Calculated properties

Within PBEsol on r2SCAN geometries, Sb on Ru's site in Ru2Al3 (I4/mmm) (remark: not checked against measurements) is found to have a solution energy of Sb relative to bulk Sb and bulk Ru of 2.96 eV.
Within PBEsol on r2SCAN geometries, Be on N's site in Ta4N5 (I4/m) (the lowest of the inequivalent sites) (remark: not checked against measurements) is found to have a solution energy of Be relative to bulk Be and N₂ of 3.21 eV.
Within RPBE on r2SCAN geometries, Hf_{Zr} in Zr (zirconium) (P6₃/mmc) (remark: not checked against measurements) is found to have a solution energy of Hf relative to bulk Hf of 0.00 eV.
Interstitial Sb in Ti2AlN (P63/mmc) was studied in optB86b-vdW on r2SCAN geometries (remark: not checked against measurements; it pushes an atom of Al off its site), where its solution energy of Sb relative to bulk Sb equals 2.14 eV.
Within RPBE on r2SCAN geometries, Rh on Ti's site in TiSi (Pnma) (rich limits set by the pure elements or spontaneous vacancies, ignoring other compounds) (remark: not checked against measurements) is found to have a solution energy of Rh under Ti-rich conditions, relative to bulk Rh of 1.24 eV and a solution energy of Rh under Si-rich conditions, relative to bulk Rh of -0.24 eV.
One N2 molecule in vitreous InGaZnO₄ (most stable site in a single supercell, center 1.2 Å from the nearest unperturbed host atom, shortest guest–host distance d(N–O) = 2.57 Å) was studied in r2SCAN+rVV10 (remark: not checked against measurements; a learned potential made the glass; bonds of the glass change), where its solution energy E_sol (gas-phase reference, negative = bound) equals 1.12 eV and its E_sol(with ZPE) − E_sol(without ZPE) equals 0.07 eV.
Bᵢ in V (vanadium metal) (Im-3m) (lowest-energy site, B coordinated by 6 V, relative to α-rhombohedral B) was studied in RPBE on rescaled r2SCAN geometries (remark: the same calculation in r2SCAN missed its lab check on heats of solution; run without spin, though r2SCAN would give the crystal moments), where its energy of solution ΔE_sol (ZPE not included) equals 0.15 eV.
In on N's site in TiN (Fm-3m) was studied in r²SCAN (remark: not checked against measurements), where its solution energy of In relative to bulk In and N₂ equals 11.70 eV.
La on Nb's site in Nb (Im-3m) was studied in optB86b-vdW on r2SCAN geometries (remark: not checked against measurements), where its solution energy of La relative to bulk La equals 1.70 eV.
an extra Ni atom in amorphous GeSe (charge +3, Fermi level at mid-gap, mean over cells' lowest sites) was studied in DD-PBE0 on r2SCAN geometries (remark: not checked against measurements; a learned potential made the glass; an electronic state is unsure; charge or spin leaves the guest in some cells), where its dissolution energy with respect to a free Ni atom equals -3.28 eV.
Within optB86b-vdW on r2SCAN geometries, Os on N's site in TiAlN2 (I41/amd) (an ordered alloy) (remark: not checked against measurements) is found to have a solution energy of Os relative to bulk Os and N₂ of 10.08 eV.
Pt_{C} in Ta₂C (ditantalum carbide) (P-3m1) was studied in PBEsol on r2SCAN geometries (remark: not checked against measurements), where its solution energy of Pt relative to bulk Pt and diamond equals 6.37 eV.
Phosphorus trapped by the nitrogen vacancy in Ta₂N (tantalum heminitride) (P-31m) (symmetry-distinct N site of lowest energy, P–Ta coordination number 6, vacancy creation included, P2 gas and elemental N as reservoirs) was studied in RPBE on rescaled r2SCAN geometries (remark: not checked against measurements), where its energy of solution ΔE_sol (ZPE not included) equals 2.07 eV and its ΔE_sol (with r2SCAN ZPE correction) equals 2.14 eV.
Within PBEsol on rescaled r2SCAN geometries, He trapped at a vacancy of Ti in TiC (Fm-3m) (He next to 5 Ti and 14 C, host C displaced off the lattice sites, including the vacancy's formation, He taken from He gas, removed Ti referred to the pure element) (remark: not checked against measurements) is found to have an energy of solution ΔE_sol (ZPE not included) of 7.38 eV and a ΔE_sol (with r2SCAN ZPE correction) of 7.44 eV.
Mgᵢ in NbB₂ (niobium diboride) (P6/mmm) was studied in RPBE on r2SCAN geometries (remark: not checked against measurements; it pushes an atom of B off its site), where its solution energy of Mg relative to bulk Mg equals 9.44 eV.
Within r2SCAN+rVV10, one Kr atom in vitreous GeSe₂ (most stable site in a single supercell, center 3.34 Å from the nearest unperturbed host atom, shortest guest–host distance d(Kr–Se) = 3.67 Å) (remark: not checked against measurements; a learned potential made the glass) is found to have a solution energy E_sol (gas-phase reference, negative = bound) of -0.18 eV and an E_sol(with ZPE) − E_sol(without ZPE) of 0.01 eV.
indium interstitial in amorphous La₂O₃ (charge state 0, averaged over the lowest-energy site in each cell) was studied in HSE06 on r2SCAN geometries (remark: not checked against measurements; a learned potential made the glass; the glass settled further in some cells; charge or spin leaves the guest in some cells; this method may prefer other sites), where its dissolution energy with respect to a free In atom equals -1.37 eV.
Within PBEsol on r2SCAN geometries, an extra Mo atom in amorphous Hf2Si2O5N2 (charge +4, Fermi level at mid-gap, mean over cells' lowest sites) (remark: not checked against measurements; a learned potential made the glass) is found to have a solution energy relative to bulk Mo of 3.54 eV and a dissolution energy with respect to a free Mo atom of -3.57 eV.
Interstitial Cd in Mo3Si (Pm-3n) was studied in PBEsol on r2SCAN geometries (remark: not checked against measurements; it pushes an atom of Si off its site), where its solution energy of Cd relative to bulk Cd equals 8.17 eV.
One N2 molecule in amorphous Y2O3 (at one cell's lowest site, centred 2.06 Å from the nearest atom of the undisturbed glass, closest contact N to O 2.49 Å) was studied in PBE0-D3(BJ) on r2SCAN+rVV10 geometries (remark: not checked against measurements; a learned potential made the glass; bonds of the glass change), where its solution energy E_sol (gas-phase reference, negative = bound) equals 1.03 eV.
Within optB86b-vdW on r2SCAN geometries, Cu_{N} in TaN (tantalum(III) nitride) (P-62m) (remark: not checked against measurements; may not be converged with the cell's size) is found to have a solution energy of Cu relative to bulk Cu and N₂ of 7.28 eV.
C trapped at a vacancy of N in WN (Pm-3m) (C next to 4 W, including the vacancy's formation, C taken from CH4 with release of H2, removed N referred to the pure element) was studied in PBEsol on rescaled r2SCAN geometries (remark: not checked against measurements), where its energy of solution ΔE_sol (ZPE not included) equals 3.67 eV and its ΔE_sol (with r2SCAN ZPE correction) equals 3.14 eV.
W_{Si} in IrSi (iridium monosilicide) (Pnma) was studied in RPBE on r2SCAN geometries (remark: not checked against measurements), where its solution energy of W relative to bulk W and bulk Si equals 2.28 eV.
Within r2SCAN+rVV10 on r2SCAN geometries, cobalt interstitial in amorphous Al₃O₃N (charge state 0, averaged over the lowest-energy site in each cell) (remark: not checked against measurements; a learned potential made the glass) is found to have a solution energy relative to bulk Co of 2.62 eV and a dissolution energy with respect to a free Co atom of -2.27 eV.